Computed values

| compound | system | theory | remark | result |
|---|---|---|---|---|
| antipolar orthorhombic (Pbca) ZrO2 with La on 12.5% of the cation sites and compensating vacancies on 3.12% of the O sites, with the dopants filling adjacent cation planes in turn, normal to the polar phase's c axis | stress-free, Zr28La4O62 cell | r2SCAN+rVV10 | the antipolar phase is strongly distorted | La effective coordination number 7.7; mean La bond length 2.442 angstrom; Zr effective coordination number 6.7; mean Zr bond length 2.152 angstrom; O effective coordination number 3.4; mean O bond length 2.168 angstrom |
| polar orthorhombic (Pca21) Hf$_{0.5}$Zr$_{0.5}$O$_{2}$ with La on 6.25% of the cation sites and compensating vacancies on 1.56% of the O sites | (111) film at -2% biaxial strain, one quasi-random Hf15Zr15La2O63 cell | r2SCAN+rVV10 | - | La effective coordination number 6.6; mean La bond length 2.386 angstrom; Hf effective coordination number 6.7; mean Hf bond length 2.119 angstrom; Zr effective coordination number 6.5; mean Zr bond length 2.126 angstrom |